Computed values

amorphous InGaZnO4 of low density (5.53 g/cm³), In atom (neighbours O at 2.04, 2.06, 2.11, 2.23 and 2.29 Å; nearest metal In at 3.19 Å; 2.81 Å from the defect) at interstitial H (charge 0; as H on metal; nearest metals In at 2.1 Å, In at 2.7 Å, In at 2.8 Å, Zn at 3.0 Å and In at 3.4 Å) by HSE06 on r²SCAN geometries (remark: a learned potential made the glass; this form is never the stable one in HSE06) -> integrated s spin density within the atom's PAW sphere -0.002 electrons, atomic p spin population (PAW sphere) -0.001 electrons, d-projected spin population within the atomic PAW sphere 0.002 electrons
amorphous phase of In-Ga-Zn-O with 1:3:6 cation stoichiometry, Zn atom (neighbours O at 1.95, 1.97, 2.03 and 2.12 Å; H at 2.11 Å; nearest metal Zn at 2.91 Å; 2.11 Å from the defect) at interstitial H (charge 0; as H on metal; nearest metals Zn at 1.8 Å, Zn at 1.8 Å, Zn at 2.1 Å, Zn at 2.4 Å and Ga at 3.0 Å) by HSE06 on r²SCAN geometries (remark: a learned potential made the glass; the structure isn't a minimum in HSE06; this form is never the stable one in HSE06) -> integrated s spin density within the atom's PAW sphere -0.003 electrons, atomic p spin population (PAW sphere) -0.002 electrons, d-projected spin population within the atomic PAW sphere 0.011 electrons
amorphous In-Zn oxide (In:Zn = 1:3), Zn atom (neighbours O at 2.02, 2.05, 2.06 and 2.24 Å; H at 1.76 Å; nearest metal Zn at 2.76 Å; 1.76 Å from the defect) at interstitial H (charge 0; as H on metal; nearest metals Zn at 1.7 Å, Zn at 1.8 Å, Zn at 2.5 Å, Zn at 2.8 Å and Zn at 2.8 Å) by DFT-r2SCAN (remark: a learned potential made the glass; the structure isn't a minimum in HSE06; this form is never the stable one in HSE06) -> integrated s spin density within the atom's PAW sphere -0.007 electrons, atomic p spin population (PAW sphere) 0.019 electrons, d-projected spin population within the atomic PAW sphere 0.046 electrons
amorphous phase of In-Ga-Zn-O with 1:3:2 cation stoichiometry, H atom (neighbours Zn at 1.65 Å (which has 3 O), In at 2.16 Å (4 O); nearest O at 2.81 and 2.87 Å) at an O vacancy holding one H (charge 0; as H on metal; the missing O was bonded to 1 In, 1 Ga and 1 Zn; nearest metals Zn at 1.9 Å, In at 2.2 Å, Ga at 2.9 Å, Zn at 3.3 Å and Zn at 3.7 Å) by HSE06 on r²SCAN geometries (remark: a learned potential made the glass; this form is never the stable one in HSE06) -> integrated s spin density within the atom's PAW sphere 0.024 electrons
amorphous phase of In-Ga-Zn-O with 1:1:4 cation stoichiometry, O atom (neighbours Ga at 1.84 Å (which has 3 O), Zn at 1.96 Å (4 O), Zn at 1.97 Å (4 O), Zn at 2.16 Å (4 O); 2.79 Å from the defect) at an O vacancy (charge +1; the missing O was bonded to 2 Ga and 2 Zn; nearest metals Ga at 1.8 Å, Ga at 1.9 Å, Zn at 2.5 Å, Zn at 2.7 Å and Zn at 3.3 Å) by LAK on r²SCAN geometries (remark: a learned potential made the glass; it may ionize in a larger cell; this form is never the stable one in HSE06) -> integrated s spin density within the atom's PAW sphere 0.006 electrons, atomic p spin population (PAW sphere) 0.052 electrons
amorphous Ga2O3, Ga atom (neighbours O at 1.80, 1.88, 1.90 and 1.94 Å; nearest metal Ga at 2.84 Å; 2.12 Å from the defect) at an O vacancy (charge +1; the missing O was bonded to 3 Ga; nearest metals Ga at 1.7 Å, Ga at 2.1 Å, Ga at 2.4 Å, Ga at 2.6 Å and Ga at 3.3 Å) by HSE06 on r²SCAN geometries (remark: a learned potential made the glass; this form is never the stable one in HSE06) -> integrated s spin density within the atom's PAW sphere 0.007 electrons, atomic p spin population (PAW sphere) 0.016 electrons, d-projected spin population within the atomic PAW sphere 0.011 electrons
amorphous oxide of Ga and Zn in the atomic ratio 1:1, Zn atom (neighbours O at 1.89, 1.90, 1.95 and 2.34 Å; nearest metal Zn at 3.05 Å; 4.89 Å from the defect) at an O vacancy (charge +1; the missing O was bonded to 2 Ga and 2 Zn; nearest metals Zn at 1.9 Å, Ga at 2.0 Å, Ga at 2.5 Å, Zn at 2.6 Å and Zn at 3.1 Å) by LAK on r²SCAN geometries (remark: a learned potential made the glass; this form is never the stable one in HSE06) -> integrated s spin density within the atom's PAW sphere 0.003 electrons, atomic p spin population (PAW sphere) 0.003 electrons, d-projected spin population within the atomic PAW sphere 0.001 electrons
amorphous oxide of In and Zn in the atomic ratio 1:2, H atom (neighbours Zn at 1.64 Å (which has 3 O), Zn at 1.69 Å (3 O); nearest O at 2.67 and 2.79 Å) at an O vacancy holding one H (charge 0; as H on metal; the missing O was bonded to 4 Zn; nearest metals Zn at 1.7 Å, Zn at 1.8 Å, Zn at 2.3 Å, Zn at 3.2 Å and Zn at 3.4 Å) by HSE06 on r²SCAN geometries (remark: a learned potential made the glass; this form is never the stable one in HSE06) -> integrated s spin density within the atom's PAW sphere 0.002 electrons
amorphous phase of In-Ga-Zn-O with 1:2:1 cation stoichiometry, Ga atom (neighbours O at 1.79, 1.80 and 1.86 Å; nearest metal Ga at 3.03 Å; 2.61 Å from the defect) at an O vacancy holding one H (charge 0; as H on metal; the missing O was bonded to 1 In and 2 Ga; nearest metals Ga at 1.9 Å, In at 2.1 Å, Ga at 2.6 Å, Zn at 2.7 Å and In at 3.3 Å) by DFT-r2SCAN (remark: a learned potential made the glass; this form is never the stable one in HSE06) -> integrated s spin density within the atom's PAW sphere 0.032 electrons, atomic p spin population (PAW sphere) 0.057 electrons, d-projected spin population within the atomic PAW sphere 0.013 electrons
amorphous phase of In-Ga-Zn-O with 5:1:3 cation stoichiometry, O atom (neighbours Zn at 2.05 Å (which has 5 O), Zn at 2.21 Å (4 O), In at 2.23 Å (6 O), In at 2.37 Å (6 O); 2.5 Å from the defect) at interstitial H (charge 0; as H on metal; nearest metals Zn at 1.7 Å, In at 2.2 Å, Zn at 2.6 Å, Ga at 3.0 Å and Ga at 3.2 Å) by HSE06 on r²SCAN geometries (remark: a learned potential made the glass; the structure isn't a minimum in HSE06; this form is never the stable one in HSE06) -> integrated s spin density within the atom's PAW sphere 0.005 electrons, atomic p spin population (PAW sphere) 0.135 electrons
amorphous In-Ga-Zn oxide (In:Ga:Zn = 3:2:1), In atom (neighbours O at 2.10, 2.15, 2.16, 2.21, 2.24 and 2.28 Å; nearest metal Ga at 2.99 Å; 3.65 Å from the defect) at an O vacancy (charge +1; the missing O was bonded to 1 In, 1 Ga and 1 Zn; nearest metals Zn at 2.1 Å, In at 2.4 Å, Ga at 2.4 Å, Ga at 2.6 Å and Zn at 3.2 Å) by LAK on r²SCAN geometries (remark: a learned potential made the glass; this form is never the stable one in HSE06) -> integrated s spin density within the atom's PAW sphere 0.001 electrons, atomic p spin population (PAW sphere) 0.001 electrons, d-projected spin population within the atomic PAW sphere 0.000 electrons
amorphous phase of In-Ga-Zn-O with 1:4:1 cation stoichiometry, In atom (neighbours O at 2.17, 2.19, 2.21, 2.29, 2.29 and 2.34 Å; nearest metal Ga at 3.18 Å; 2.3 Å from the defect) at an O vacancy holding one H (charge 0; as H on metal; the missing O was bonded to 1 In, 2 Ga and 1 Zn; nearest metals Ga at 1.8 Å, Zn at 2.1 Å, In at 2.3 Å, Ga at 2.5 Å and Ga at 3.5 Å) by DFT-r2SCAN (remark: a learned potential made the glass; it may ionize in a larger cell; this form is never the stable one in HSE06) -> integrated s spin density within the atom's PAW sphere 0.009 electrons, atomic p spin population (PAW sphere) 0.002 electrons, d-projected spin population within the atomic PAW sphere 0.000 electrons
amorphous oxide of In and Ga in the atomic ratio 3:1, H atom (neighbours In at 1.87 Å (which has 5 O), In at 1.92 Å (5 O); nearest O at 2.31 and 2.58 Å) at an O vacancy holding one H (charge 0; as H on metal; the missing O was bonded to 4 In; nearest metals In at 1.9 Å, In at 2.0 Å, In at 2.4 Å, In at 3.8 Å and In at 3.8 Å) by LAK on r²SCAN geometries (remark: a learned potential made the glass; it may ionize in a larger cell; this form is never the stable one in HSE06) -> integrated s spin density within the atom's PAW sphere 0.005 electrons
amorphous oxide of Ga and Zn in the atomic ratio 1:2, O atom (neighbours Ga at 1.87 Å (which has 4 O), Ga at 1.87 Å (4 O), Ga at 1.91 Å (3 O); 3.04 Å from the defect) at an O vacancy holding one H (charge 0; as H on metal; the missing O was bonded to 1 Ga and 3 Zn; nearest metals Ga at 2.0 Å, Zn at 2.0 Å, Zn at 2.3 Å, Zn at 2.6 Å and Ga at 3.5 Å) by HSE06 on r²SCAN geometries (remark: a learned potential made the glass; this form is never the stable one in HSE06) -> integrated s spin density within the atom's PAW sphere 0.010 electrons, atomic p spin population (PAW sphere) 0.043 electrons
amorphous oxide of In and Ga in the atomic ratio 1:2, Ga atom (neighbours O at 1.78, 1.84 and 1.85 Å; nearest metal In at 2.88 Å; 4.68 Å from the defect) with the most spin in its sphere at an O vacancy holding one H (charge 0; as H on metal; the missing O was bonded to 1 In and 2 Ga; nearest metals Ga at 1.6 Å, Ga at 1.7 Å, In at 2.9 Å, Ga at 3.1 Å and Ga at 3.2 Å) by DFT-r2SCAN (remark: a learned potential made the glass; this form is never the stable one in HSE06) -> integrated s spin density within the atom's PAW sphere 0.082 electrons, atomic p spin population (PAW sphere) 0.118 electrons, d-projected spin population within the atomic PAW sphere 0.011 electrons
amorphous Ga-Zn oxide (Ga:Zn = 1:5), H atom (neighbours Zn at 1.60 Å (which has 3 O), Zn at 1.70 Å (3 O); nearest O at 2.72 and 2.73 Å) at an O vacancy holding one H (charge 0; as H on metal; the missing O was bonded to 4 Zn; nearest metals Zn at 1.7 Å, Zn at 2.1 Å, Zn at 2.2 Å, Zn at 2.7 Å and Ga at 3.2 Å) by HSE06 on r²SCAN geometries (remark: a learned potential made the glass; it may ionize in a larger cell; this form is never the stable one in HSE06) -> integrated s spin density within the atom's PAW sphere 0.014 electrons
amorphous Ga-Zn oxide (Ga:Zn = 5:1), Ga atom (neighbours O at 1.90, 1.91, 1.93, 1.95 and 1.96 Å; nearest metal Ga at 2.89 Å; 4.76 Å from the defect) at an O vacancy holding one H (charge 0; as H on metal; the missing O was bonded to 2 Ga and 1 Zn; nearest metals Ga at 1.9 Å, Ga at 2.0 Å, Zn at 2.3 Å, Ga at 3.2 Å and Ga at 3.3 Å) by LAK on r²SCAN geometries (remark: a learned potential made the glass; it may ionize in a larger cell; this form is never the stable one in HSE06) -> integrated s spin density within the atom's PAW sphere 0.002 electrons, atomic p spin population (PAW sphere) 0.000 electrons, d-projected spin population within the atomic PAW sphere 0.000 electrons
amorphous phase of In-Ga-Zn-O with 2:3:1 cation stoichiometry, Ga atom (neighbours O at 1.81, 1.86, 1.86 and 1.88 Å; nearest metal In at 3.02 Å; 4.84 Å from the defect) at an O vacancy holding two H (charge +1; as H2; the missing O was bonded to 1 In, 2 Ga and 1 Zn; nearest metals Ga at 2.1 Å, Ga at 2.3 Å, In at 2.4 Å, Zn at 2.8 Å and Ga at 3.4 Å) by LAK on r²SCAN geometries (remark: a learned potential made the glass; this form is never the stable one in HSE06) -> integrated s spin density within the atom's PAW sphere 0.005 electrons, atomic p spin population (PAW sphere) 0.005 electrons, d-projected spin population within the atomic PAW sphere 0.001 electrons
amorphous In-Ga-Zn oxide (In:Ga:Zn = 2:1:3), O atom (neighbours Zn at 1.93 Å (which has 4 O), Zn at 2.01 Å (4 O), In at 2.13 Å (6 O), Zn at 2.14 Å (4 O); H at 2.17 Å; 2.17 Å from the defect) with the most spin in its sphere at interstitial H (charge 0; as H on metal; nearest metals Zn at 1.6 Å, Zn at 1.7 Å, Zn at 1.9 Å, Zn at 3.2 Å and Zn at 3.2 Å) by HSE06 on r²SCAN geometries (remark: a learned potential made the glass; the structure isn't a minimum in HSE06; this form is never the stable one in HSE06) -> integrated s spin density within the atom's PAW sphere 0.008 electrons, atomic p spin population (PAW sphere) 0.180 electrons
amorphous oxide of In and Ga in the atomic ratio 1:1, In atom (neighbours O at 2.04, 2.08, 2.09, 2.22 and 2.29 Å; nearest metal Ga at 3.24 Å; 5.14 Å from the defect) at an O vacancy (charge +1; the missing O was bonded to 3 Ga; nearest metals Ga at 2.0 Å, Ga at 2.0 Å, Ga at 2.4 Å, In at 3.4 Å and Ga at 3.7 Å) by DFT-r2SCAN (remark: a learned potential made the glass; it may ionize in a larger cell; this form is never the stable one in HSE06) -> integrated s spin density within the atom's PAW sphere 0.010 electrons, atomic p spin population (PAW sphere) 0.003 electrons, d-projected spin population within the atomic PAW sphere 0.001 electrons
amorphous In-Ga-Zn oxide (In:Ga:Zn = 10:1:1), In atom (neighbours O at 2.04, 2.11, 2.14, 2.19 and 2.19 Å; nearest metal In at 3.11 Å; 2.82 Å from the defect) at interstitial H (charge 0; as H on metal; nearest metals Zn at 1.7 Å, In at 2.2 Å, In at 2.8 Å, In at 3.0 Å and Ga at 3.2 Å) by HSE06 on r²SCAN geometries (remark: a learned potential made the glass; the structure isn't a minimum in HSE06; this form is never the stable one in HSE06) -> integrated s spin density within the atom's PAW sphere -0.002 electrons, atomic p spin population (PAW sphere) -0.002 electrons, d-projected spin population within the atomic PAW sphere 0.000 electrons
amorphous phase of In-Ga-Zn-O with 1:1:2 cation stoichiometry, In atom (neighbours O at 2.12, 2.13, 2.17, 2.27 and 2.34 Å; nearest metal Ga at 3.02 Å; 2.17 Å from the defect) with the most spin in its sphere at an O vacancy (charge +1; the missing O was bonded to 2 In and 2 Zn; nearest metals Zn at 1.8 Å, In at 2.2 Å, In at 2.5 Å, Zn at 2.6 Å and Ga at 3.3 Å) by LAK on r²SCAN geometries (remark: a learned potential made the glass; this form is never the stable one in HSE06) -> integrated s spin density within the atom's PAW sphere 0.041 electrons, atomic p spin population (PAW sphere) 0.042 electrons, d-projected spin population within the atomic PAW sphere 0.011 electrons
amorphous oxide of Ga and Zn in the atomic ratio 2:1, Ga atom (neighbours O at 1.85, 1.85 and 1.95 Å; nearest metal Ga at 3.12 Å; 1.79 Å from the defect) with the most spin in its sphere at an O vacancy (charge +1; the missing O was bonded to 2 Ga and 1 Zn; nearest metals Ga at 1.8 Å, Zn at 2.4 Å, Ga at 3.0 Å, Ga at 3.1 Å and Ga at 3.2 Å) by DFT-r2SCAN (remark: a learned potential made the glass; this form is never the stable one in HSE06) -> integrated s spin density within the atom's PAW sphere 0.172 electrons, atomic p spin population (PAW sphere) 0.134 electrons, d-projected spin population within the atomic PAW sphere 0.001 electrons
amorphous oxide of In and Ga in the atomic ratio 2:1, In atom (neighbours O at 2.12, 2.13, 2.17 and 2.26 Å; nearest metal In at 3.26 Å; 1.82 Å from the defect) with the most spin in its sphere at an O vacancy (charge +1; the missing O was bonded to 2 In and 1 Ga; nearest metals In at 1.8 Å, In at 2.1 Å, Ga at 2.6 Å, Ga at 3.2 Å and Ga at 3.4 Å) by DFT-r2SCAN (remark: a learned potential made the glass; this form is never the stable one in HSE06) -> integrated s spin density within the atom's PAW sphere 0.135 electrons, atomic p spin population (PAW sphere) 0.095 electrons, d-projected spin population within the atomic PAW sphere 0.002 electrons
amorphous oxide of In and Zn in the atomic ratio 1:1, In atom (neighbours O at 2.03, 2.07, 2.10, 2.22 and 2.35 Å; H at 2.42 Å; nearest metal Zn at 3.18 Å; 2.42 Å from the defect) at interstitial H (charge 0; as H on metal; nearest metals Zn at 1.6 Å, Zn at 1.9 Å, In at 2.4 Å, Zn at 3.1 Å and Zn at 3.2 Å) by DFT-r2SCAN (remark: a learned potential made the glass; the structure isn't a minimum in HSE06; this form is never the stable one in HSE06) -> integrated s spin density within the atom's PAW sphere -0.003 electrons, atomic p spin population (PAW sphere) -0.003 electrons, d-projected spin population within the atomic PAW sphere 0.002 electrons
amorphous In-Zn oxide (In:Zn = 2:1), In atom (neighbours O at 2.07, 2.15, 2.20, 2.20, 2.24 and 2.29 Å; nearest metal In at 3.00 Å; 3.66 Å from the defect) at an O vacancy (charge +1; the missing O was bonded to 2 In and 2 Zn; nearest metals In at 1.8 Å, Zn at 2.3 Å, Zn at 2.6 Å, In at 2.6 Å and Zn at 3.3 Å) by DFT-r2SCAN (remark: a learned potential made the glass; it may ionize in a larger cell; this form is never the stable one in HSE06) -> integrated s spin density within the atom's PAW sphere 0.004 electrons, atomic p spin population (PAW sphere) 0.003 electrons, d-projected spin population within the atomic PAW sphere 0.002 electrons
amorphous phase of In-Ga-Zn-O with 5:1:6 cation stoichiometry, In atom (neighbours O at 2.13, 2.15, 2.15, 2.20, 2.22 and 2.42 Å; nearest metal Zn at 3.02 Å; 4.27 Å from the defect) at an O vacancy (charge +1; the missing O was bonded to 1 In, 1 Ga and 2 Zn; nearest metals Zn at 1.8 Å, Zn at 1.8 Å, In at 2.6 Å, Ga at 2.9 Å and Zn at 3.5 Å) by DFT-r2SCAN (remark: a learned potential made the glass; it may ionize in a larger cell; this form is never the stable one in HSE06) -> integrated s spin density within the atom's PAW sphere 0.003 electrons, atomic p spin population (PAW sphere) 0.000 electrons, d-projected spin population within the atomic PAW sphere 0.000 electrons